Simulation summary

1. LiInBr₄ (space group P-42c): r²SCAN+rVV10 enthalpy of formation -1.21 eV per atom
2. Yb₂FeAl₃ (space group R-3m): r²SCAN enthalpy of formation -0.37 eV per atom
3. KLaMgS₃ (space group Pnma): r²SCAN+rVV10 enthalpy of formation -2.00 eV per atom
4. Mg₂NiIn₂ (space group Ibam): r²SCAN enthalpy of formation -0.13 eV per atom
5. Ca₂AgGa₂ (space group P4/mbm): r²SCAN enthalpy of formation -0.40 eV per atom
6. ZnGa₄Bi (space group C2/m): r²SCAN enthalpy of formation 0.11 eV per atom
7. AgScS₂ (space group R3m): r²SCAN enthalpy of formation -1.43 eV per atom
8. Nd₂CdGe₂ (space group P4/mbm): r²SCAN enthalpy of formation -0.82 eV per atom
9. CaYMgZn (space group P4mm): r²SCAN enthalpy of formation -0.20 eV per atom
10. Ca2GaGe2 (space group P4/mbm): r²SCAN enthalpy of formation -0.57 eV per atom
11. Ca₂Ir₃PtGe₄ (space group P-4m2): r²SCAN enthalpy of formation -0.71 eV per atom
12. Rb₆O₂Se (space group C2/m): r²SCAN+rVV10 enthalpy of formation -1.10 eV per atom